| Formula | Space group | Case | Method | Remark | Result |
|---|---|---|---|---|---|
| amorphous indium gallium zinc oxide with an atomic ratio of In:Ga:Zn = 1:4:1 | - | O atom (bonded to 3 In and 1 Ga; 2.69 Å from the defect) at an O vacancy holding one H (charge +1; as H on metal; the missing O was bonded to 2 Ga; nearest metals Ga at 1.8 Å, Ga at 2.4 Å, Zn at 2.7 Å, Ga at 2.9 Å and Zn at 3.0 Å) | r²SCAN | such values missed their lab check; a learned potential made the glass | quadrupole coupling C_Q of ¹⁷O 2.41 MHz; field-gradient asymmetry η 0.43 |
| β-Ga2O3 | C2/m | In on Ga's site next to a vacancy of Ga, charge -2, spin 1/2, on the Ga site with 4 O at a mean 1.84 Å and the Ga site with 6 O at a mean 2.00 Å, about Cs symmetry, nucleus: O with 4 Ga at 1.87 to 2.10 Å, 2.72 Å from the atom with the most spin, mean of 2 alike | DD-PBE0 on HSE06 geometries | - | isotropic ¹⁷O hyperfine coupling a -4.42 MHz; axial ¹⁷O hyperfine coupling b (A∥ = a + 2b) -4.89 MHz; quadrupole coupling eQVzz/h of ¹⁷O -2.33 MHz; net spin on the atom (in its Voronoi cell) 0.025 electrons |
| dissociation of SiF3CH3* into SiF2CH3* and F* on the Si-terminated HfSi(210) surface (lattice parameters b < c < a) | - | - | RPBE//rev-vdW-DF2 | not checked against measurements | reaction energy (each species adsorbed separately) -0.33 eV |
| SiO2 on Si(001) | - | Si atom (bonded to 1 O at 1.61 Å, 1 H at 1.70 Å and 2 Si at 2.29 Å; bonded to the added H; 1.0 Å into the Si from the interface) at a regular Si-Si bond with added H (charge +1; 0.1 Å into the Si from the interface) in a stack | HSE06 ΔSCF | atoms' shifts narrowly missed their lab check; one small model of the interface; the passivant doesn't stay bonded at the defect; the named bond stays whole, and another breaks; the frozen core made Si's shifts 12% too large in test molecules | core-level Si 2p binding-energy shift (relative to the same atom without the defect) 1.11 eV |